Simulation summary

r2SCAN predicts that a neutral iron-on-platinum antisite (FePt) in PtCoFe2 [I-4m2] (36-atom cell) has a mean outward shift of the defect site's first shell of neighbours of -0.059 Å and a largest shift of a host atom of 0.248 Å.
r2SCAN predicts that a neutral rhodium-on-yttrium antisite (RhY) in Rh3Sc2Y [P4/mmm] (24-atom cell) has a mean outward shift of the defect site's first shell of neighbours of -0.035 Å and a largest shift of a host atom of 0.155 Å.
PBEsol predicts that a neutral Ag-on-Mg antisite in MgAg3Ga3 [R-3] (28-atom cell) has a mean outward shift of the defect site's first shell of neighbours of -0.028 Å and a largest shift of a host atom of 0.183 Å.
r2SCAN gives a neutral zinc-on-iridium antisite (ZnIr) (next to 4 Cu and 8 Ir) in ZnCuIr2 [P4mm] (32-atom cell) a mean outward shift of the defect site's first shell of neighbours of 0.002 Å and a largest shift of a host atom of 0.040 Å.
r2SCAN predicts that the neutral calcium vacancy (VCa) (site 5 of 5) in MnCa5P4 [Cm] (30-atom cell) (remark: not the ground state) has a mean outward shift of the defect site's first shell of neighbours of 0.139 Å and a largest shift of a host atom of 0.494 Å.
r2SCAN gives a neutral gallium-on-antimony antisite (GaSb) in GaB4P4Sb [I-4] (40-atom cell) a mean outward shift of the defect site's first shell of neighbours of -0.049 Å and a largest shift of a host atom of 0.052 Å.
r2SCAN gives the neutral niobium vacancy (VNb) (site 7 of 7) in Rh3Nb13 [Amm2] (32-atom cell) a mean outward shift of the defect site's first shell of neighbours of -0.067 Å and a largest shift of a host atom of 0.159 Å.
r2SCAN predicts that a neutral Ti-on-Ir antisite in Zr3Ti2Ir3 [P63/mcm] (32-atom cell) has a mean outward shift of the defect site's first shell of neighbours of 0.034 Å and a largest shift of a host atom of 0.123 Å.
r2SCAN predicts that a neutral Pd vacancy (site 1 of 3) in CaPd6Cu6 [C2/m] (26-atom cell) has a mean outward shift of the defect site's first shell of neighbours of -0.021 Å and a largest shift of a host atom of 0.220 Å.
r2SCAN predicts that a neutral magnesium-on-yttrium antisite (MgY) in Zn3YMg3 [P6_3/m] (28-atom cell) has a mean outward shift of the defect site's first shell of neighbours of -0.150 Å and a largest shift of a host atom of 0.256 Å.
r2SCAN gives a neutral copper-on-palladium antisite (CuPd) in CuPd2Mg [P4/mmm] (32-atom cell) a mean outward shift of the defect site's first shell of neighbours of -0.014 Å and a largest shift of a host atom of 0.048 Å.
r2SCAN predicts that the neutral indium vacancy (VIn) in Ga3InNAs3 [Pm] (32-atom cell) (remark: doubtful: the result may have an error that comes from the set-up or the analysis) has a mean outward shift of the defect site's first shell of neighbours of 0.221 Å.
r2SCAN predicts that a neutral mercury-on-barium antisite (HgBa) in CuBa2HgO4 [P4/mmm] (32-atom cell) has a mean outward shift of the defect site's first shell of neighbours of -0.002 Å and a largest shift of a host atom of 0.054 Å.
r2SCAN predicts that the neutral tungsten vacancy (VW) (site 4 of 4) in Mo7W5 [P2/m] (24-atom cell) has a mean outward shift of the defect site's first shell of neighbours of -0.019 Å and a largest shift of a host atom of 0.032 Å.
r2SCAN gives the neutral scandium vacancy (VSc) in InAlScYN4 [P2/m] (32-atom cell) a mean outward shift of the defect site's first shell of neighbours of 0.115 Å and a largest shift of a host atom of 0.140 Å.
r2SCAN predicts that the neutral tellurium vacancy (VTe) (site 2 of 7) in Zn5Cd2Te7 [R3m] (42-atom cell) has a mean outward shift of the defect site's first shell of neighbours of -0.033 Å and a largest shift of a host atom of 1.066 Å.
r2SCAN gives the neutral hafnium vacancy (VHf) in ordered Hf0.5Ti0.5Zn [Fm-3m] (32-atom cell) a mean outward shift of the defect site's first shell of neighbours of -0.274 Å and a largest shift of a host atom of 0.274 Å.
r2SCAN gives the neutral indium vacancy (VIn) (next to 2 Cl and 4 I) in ordered InCl0.25I0.75 [Cmmm] (32-atom cell) (remark: doubtful: the cell's symmetry or starting geometry may have kept it from a lower structure) a mean outward shift of the defect site's first shell of neighbours of 0.148 Å and a largest shift of a host atom of 0.484 Å.
r2SCAN gives a neutral tin-on-magnesium antisite (SnMg) in SnYMg2N [P4/mmm] (30-atom cell) a mean outward shift of the defect site's first shell of neighbours of 0.197 Å and a largest shift of a host atom of 0.197 Å.
r2SCAN gives a neutral Au antisite on the Te site in gold silver aluminum telluride Au2AgAlTe4 [I-42m] (calculated in a cell of 32 atoms) a mean outward shift of the defect site's first shell of neighbours of 0.032 Å and a largest shift of a host atom of 0.270 Å.
r2SCAN gives a neutral silver-on-cobalt antisite (AgCo) in Al4AgCo2 [R-3m] (28-atom cell) a mean outward shift of the defect site's first shell of neighbours of 0.130 Å and a largest shift of a host atom of 0.140 Å.
r2SCAN gives the neutral silicon vacancy (VSi) (site 2 of 2) in Y8Si5As [I-4] (28-atom cell) a mean outward shift of the defect site's first shell of neighbours of 0.046 Å and a largest shift of a host atom of 0.143 Å.
r2SCAN predicts that the neutral tellurium vacancy (VTe) (site 3 of 3) in Cd3MgSeTe3 [R3m] (32-atom cell) has a mean outward shift of the defect site's first shell of neighbours of -0.367 Å and a largest shift of a host atom of 0.960 Å.
PBEsol gives a neutral Al-on-Mn antisite in LaMn4Al8 [I4/mmm] (26-atom cell) (remark: not the ground state) a mean outward shift of the defect site's first shell of neighbours of 0.071 Å and a largest shift of a host atom of 0.118 Å.
r2SCAN predicts that the neutral strontium vacancy (VSr) (site 2 of 2) in GaRuSr4O8 [Cmmm] (28-atom cell) (remark: not the ground state) has a mean outward shift of the defect site's first shell of neighbours of 0.104 Å and a largest shift of a host atom of 0.201 Å.
r2SCAN gives a neutral selenium-on-sulfur antisite (SeS) in Sc4PSe2S [P2/m] (32-atom cell) a mean outward shift of the defect site's first shell of neighbours of 0.091 Å and a largest shift of a host atom of 0.095 Å.
r2SCAN gives a neutral ruthenium-on-tantalum antisite (RuTa) in Ru5Ta [C2/c] (36-atom cell) a mean outward shift of the defect site's first shell of neighbours of -0.048 Å and a largest shift of a host atom of 0.082 Å.
PBEsol gives the neutral tellurium vacancy (VTe) in ordered HgS0.5Te0.5 [I-42d] (32-atom cell) a mean outward shift of the defect site's first shell of neighbours of -0.132 Å and a largest shift of a host atom of 1.108 Å.
r2SCAN predicts that a neutral niobium-on-titanium antisite (NbTi) in Nb2Ti3Ge3 [P6_3/mcm] (32-atom cell) has a mean outward shift of the defect site's first shell of neighbours of 0.023 Å and a largest shift of a host atom of 0.040 Å.
PBEsol predicts that the neutral aluminum vacancy (VAl) in AlTa2C MAX phase (32-atom cell) has a mean outward shift of the defect site's first shell of neighbours of -0.014 Å and a largest shift of a host atom of 0.067 Å.
r2SCAN+D3(BJ) gives the neutral tungsten vacancy (VW) in MoWSSe3 [P2_1/m] (24-atom cell) a mean outward shift of the defect site's first shell of neighbours of 0.027 Å and a largest shift of a host atom of 0.525 Å.
r2SCAN predicts that a neutral Cd-on-Te antisite (site 4 of 7) in Pb3CdSn3Te7 [P1] (28-atom cell) has a mean outward shift of the defect site's first shell of neighbours of -0.074 Å and a largest shift of a host atom of 0.140 Å.